Computed values

BLYP run on V2Nb2CN3 [P4mm] finished: theoretical band gap = 0.0 eV
r2SCAN meta-GGA run on Al4CO4 (aluminum tetraoxycarbide) [Cmc21], -2% [010] uniaxial strain (remark: without LO-TO splitting) finished: top optical phonon = 927 cm⁻¹
revTPSS run on ThSrF6 [R-3] (remark: doubtful: it includes the strain energy of another functional's geometry) finished: energy of formation = -4.0 eV per atom
DFT (PBEsol) run on MnAl (manganese aluminum) [Pm-3m] finished: net moment = 0.9 μB per atom
PBEsol+D3 run on Cd2CaK2Te4 [C2/m] (remark: doubtful: it includes the strain energy of another functional's geometry) finished: energy of formation = -1.0 eV per atom
DFT (PBEsol) run on ZnCd3Te4 [P-4m2] finished: volume = 33 Å³ per atom
vdW-DF3-opt2 run on AgHg2InSe4 [I-42m] (remark: doubtful: it includes the strain energy of another functional's geometry) finished: energy of formation = -0.2 eV per atom
DFT (PBEsol) run on chalcopyrite BeSiP2 finished: bulk modulus = 98 GPa
DFT (PBEsol) run on Sn5S2Se2Te [R3m], fixed Pb5S2Se2Te cell (remark: without LO-TO splitting) finished: top optical phonon = 201 cm⁻¹
rigid-ion Morse (force field) run on ZnMg5O6 [P-6m2], +1% (11-20) biaxial strain finished: volume = 11 Å³ per atom
r2SCAN meta-GGA run on CdInPd3Si [R3m] finished: lattice constant a = 5.546 Å, lattice constant c = 11.24 Å, density = 9.557 g/cm³, mean distance to the nearest neighbour = 2.580 Å, mean distance from In to its 16 nearest neighbours = 3.106 Å
r2SCAN meta-GGA run on SnPbK2As2 [P3m1] (remark: without LO-TO splitting) finished: top optical phonon = 209 cm⁻¹
SevenNet-l3i5 (machine-learned potential) run on In4BAs5 [Imm2] (remark: without LO-TO splitting) finished: top optical phonon = 604 cm⁻¹
HSE06 hybrid DFT run on NiSrTeO6 [P312] finished: theoretical smallest direct gap = 3.334 eV
DFT (PBEsol) run on Be3MgO4 [Cm] finished: energy of formation = -2.7 eV per atom
HSE06 hybrid DFT run on Pd3Na2O4 [Immm], uniaxial ε_[001] = +2%, ε⊥ = 0 finished: theoretical smallest direct gap = 1.943 eV, energy relative to the unstrained cell = 1.627 meV/atom, uniaxial stress, positive in tension = 2.055 GPa